Computed values

Task: estimate the r²SCAN+rVV10 result for non-polar orthorhombic (Pbcn) Hf0.5Zr0.5O2 (clamped to the polar phase's (101) plane at +2% biaxial strain, in its own lowest orientation, one quasi-random Hf16Zr16O64 cell).
Answer: ECN of Hf 5.8, mean interatomic distance from Hf to its bonded neighbors 2.076 Å, ECN of Zr 5.7, mean interatomic distance from Zr to its bonded neighbors 2.091 Å, ECN of O 2.9 and mean interatomic distance from O to its bonded neighbors 2.083 Å

Task: estimate the r²SCAN+rVV10 result for monoclinic P21/c HfO₂ with 3.12% anion-site N doping and 1.56% of O sites vacant for charge compensation (clamped to the polar phase's (001) plane at 0% biaxial strain, in its own lowest orientation, Hf32O61N2 cell).
Answer: ECN of Hf 6.6, mean interatomic distance from Hf to its bonded neighbors 2.124 Å, ECN of N 3.8, mean interatomic distance from N to its bonded neighbors 2.122 Å, ECN of O 3.4 and mean interatomic distance from O to its bonded neighbors 2.124 Å

Task: estimate the r²SCAN+rVV10 result for monoclinic (P21/c) HfO₂ with Se on 1.56% of the anion sites (stress-free, Hf32O63Se cell).
Answer: ECN of Hf 6.7, mean interatomic distance from Hf to its bonded neighbors 2.132 Å, ECN of O 3.4, mean interatomic distance from O to its bonded neighbors 2.131 Å, ECN of Se 3.6 and mean interatomic distance from Se to its bonded neighbors 2.550 Å